When orthorhombic K₂SnSi₃O₉·H₂O (P2₁2₁2₁, #19) is calculated with r²SCAN, the magnetic moment per atom is 0.00 μB per atom.
When Bi2Rh2O7 (Fd-3m) is calculated with SCAN, the formation energy is -1.10 eV/atom.
We ran PBEsol on orthorhombic CuV₂O₆ (copper metavanadate) (Pbcn, #60) (remark: the magnetic order is undecided) and found that its magnetic moment per atom is 0.11 μB per atom.
We ran Boltzmann equation in PET-MAD, on a structure that the potential relaxed and DFT didn't on orthorhombic Lu₂S₃ (lutetium sulfide) (Immm, #71) (temperature: 300) and found that its κ_C/(κ_P + κ_C) at 300 K (phonon BTE, ML potential) is 0.81 %, its relative contribution of four-phonon processes to the scattering of heat-carrying modes at 300 K, from the Boltzmann transport equation with a machine-learned potential is 10.3 %, its thermal-conductivity-weighted median phonon mean free path at 300 K from the BTE with a machine-learning interatomic potential is 51.5 nm, its BTE-calculated a-axis lattice thermal conductivity κ_L at T = 300 K using a machine learning potential (MLP) is 11.68 W/(m·K), its lattice thermal conductivity κ_b at 300 K from BTE calculations with an ML potential is 5.49 W/(m·K) and its c-axis phonon thermal conductivity κ_ph at T = 300 K (Boltzmann transport equation, MLFF) is 10.49 W/(m·K).
When Na3AsTe3 (P213) is calculated with r²SCAN+rVV10, the formation energy is -0.72 eV/atom.
When rhombohedral Li₆BaBi₂Te (lithium barium bismuth telluride) (R3m, #160) is calculated with HSE06+D3, the mean atomic volume is 21.4 Å³/atom.
When wurtzite beryllium telluride is calculated with r²SCAN+rVV10, the formation energy is -0.46 eV/atom.
We ran HSE06 on triclinic BeSi₇B₅₅As₇ (P1, #1) and found that its theoretical energy band gap is 2.20 eV.
When cubic Dy₂RhCu intermetallic (Fm-3m, #225) is calculated with r²SCAN (remark: 4f moments left out), the magnetic moment per atom is 0.00 μB per atom.
When tetragonal CsCuO (cesium copper oxide) (I4/mmm, #139) (temperature: 300) is calculated with HSE06, the BTE-predicted c-direction phonon thermal conductivity κ_ph at 300 K in HSE06 is 0.86 W/(m·K).
When monoclinic Ac₃Os intermetallic (C2/m, #12) is calculated with r²SCAN, the magnetic moment per atom is 0.00 μB per atom.
When hexagonal Cu₃In₂AlO₆ (copper indium aluminum oxide) (P6₃/mcm, #193) (temperature: 300, grain: 50) is calculated with Boltzmann equation in PET-MAD, on a structure that the potential relaxed and DFT didn't, the mean LTC at 300 K (phonon Boltzmann equation, machine-learned force field) is 16.82 W/(m·K), the average isotopically pure lattice thermal conductivity at 300 K (BTE, machine-learning potential) is 17.25 W/(m·K), the mode-averaged relative phonon linewidth ⟨Γ/ω⟩ (MLFF + BTE, 300 K) is 1.59 %, the κ_C/(κ_P + κ_C) at 300 K (phonon BTE, ML potential) is 1.90 %, the relative contribution of four-phonon processes to the scattering of heat-carrying modes at 300 K, from the Boltzmann transport equation with a machine-learned potential is 15.0 % and the thermal-conductivity-weighted median phonon mean free path at 300 K from the BTE with a machine-learning interatomic potential is 107.5 nm.
When a (10-11)-oriented surface of trigonal BaSb₂O₆ (barium antimonate) (P-31m, #162) is calculated with r²SCAN, the γ_surf is 0.88 J m-2.
When orthorhombic RhBi₃ intermetallic (Pnma, #62) is calculated with r²SCAN+rVV10, the magnetic moment per atom is 0.00 μB per atom.
When SiO(SO3) (P21/c) is calculated with r²SCAN+rVV10, the volumetric mass density is 2.50 g/cc, the decomposition energy ΔE_d (compound minus competing phases) is 88 meV/atom and the cohesive energy per atom is 5.16 eV/atom.
We ran HSE06 on cubic Mg₂₀SiAs₁₂ (Im-3, #204) and found that its magnetic moment per atom is 0.00 μB per atom.
When LiGa6Si (Cmc21) is calculated with r²SCAN+rVV10, the bulk modulus is 60 GPa.
We ran r²SCAN on AlZr₃C₂ MAX phase and found that its shear modulus μ is 113 GPa and its E-modulus is 271 GPa.
When rhombohedral Be₂SeS (R3m, #160) (temperature: 300) is calculated with Boltzmann equation in PET-MAD, on a structure that the potential relaxed and DFT didn't, the κ_C/(κ_P + κ_C) at 300 K (phonon BTE, ML potential) is 0.24 %, the relative contribution of four-phonon processes to the scattering of heat-carrying modes at 300 K, from the Boltzmann transport equation with a machine-learned potential is 4.5 %, the thermal-conductivity-weighted median phonon mean free path at 300 K from the BTE with a machine-learning interatomic potential is 158.2 nm, the BTE-calculated a-axis lattice thermal conductivity κ_L at T = 300 K using a machine learning potential (MLP) is 86.54 W/(m·K), the lattice thermal conductivity κ_b at 300 K from BTE calculations with an ML potential is 86.54 W/(m·K) and the c-axis phonon thermal conductivity κ_ph at T = 300 K (Boltzmann transport equation, MLFF) is 57.19 W/(m·K).
We ran r²SCAN on a (12-30)-oriented surface of hexagonal SrHg₄Cd intermetallic (P-6, #174) and found that its γ_surf is 0.47 J m-2.
When InAlTe2ICl (P3m1) is calculated with HSE06, the theoretical energy band gap is 2.15 eV.
We ran r²SCAN on rhombohedral Ca₃Hf₅N₈ (calcium hafnium nitride) (R-3m, #166) and found that its 633 nm reflectivity contrast between light polarizations is 4 points, its average interband ε_2 from 800 to 2500 nm is 1.9, its mean absorption cross section per unit volume of a small sphere in water at wavelengths from 700 to 1350 nm is 33.3 μm² per μm³ and its mean absorption cross section per unit volume of a small sphere in water at wavelengths from 400 to 700 nm is 5.0 μm² per μm³.
When LaNb3S6 (P6322) is calculated with r²SCAN+rVV10, the volumetric mass density is 4.76 g/cc, the decomposition energy ΔE_d (compound minus competing phases) is 13 meV/atom and the cohesive energy per atom is 5.97 eV/atom.
When Y3CO (C2/m) (spin-orbit: if heavy) is calculated with linear response in r²SCAN, the electron-phonon interaction constant λ is 0.28.